Simulation summary

With AM05, we obtain for neutral interstitial lithium in cubic Ca$_6$GeO$_8$ (Fm$\bar{3}$m) (supercell of 30 atoms) (remark: doubtful: the run may have ended in a false, metastable or unconverged electronic or spin state) a net spin magnetic moment per cell of 0.000 Bohr magnetons and a maximum site-projected spin moment of 0.000 Bohr magnetons. Calculations on a neutral vacant chromium site in 1T-chromium ditelluride (27-atom cell, Cr-rich growth conditions) with SevenNet-0 (machine-learned potential) (remark: doubtful: it includes the strain energy of another functional's geometry) yield a defect formation energy of 1.7 eV. Calculations on orthorhombic ZnCd$_7$SeTe$_7$ (Pmm2) with r²SCAN yield a V/N of 34 Å³/atom. With r²SCAN, we obtain for NbIr2Co (P4/mmm) a density of states N(E) averaged over approximately E$_F$ ± 0.4 eV of 0.519 states/eV per atom. With rVV10, we obtain for a neutral tungsten-on-tellurium antisite in trigonal WMo$_2$S$_5$Te (P3m1) (supercell of 36 atoms) a net spin magnetic moment per cell of 1.98 Bohr magnetons and a maximum site-projected spin moment of 0.814 Bohr magnetons. With HSE06, we obtain for substitutional aluminum on the gallium site in hexagonal MgAu$_2$Ga (P6$_3$/mmc) (1 out of 8) a density of states N(E) averaged over approximately E$_F$ ± 0.4 eV of 0.185 states/eV per atom. Calculations on a neutral Ga vacancy in Mn2FeGa (P4/mmm) (32-atom cell, from the pure elements) with SevenNet-l3i5 (machine-learned potential) yield a defect formation energy of 2.4 eV. Calculations on substitutional lithium on the cobalt site in trigonal Co$_2$AlSi$_2$ (P$\bar{3}$m1) (1 out of 12) with r²SCAN-L yield a density of states N(E) averaged over approximately E$_F$ ± 0.4 eV of 0.289 states/eV per atom.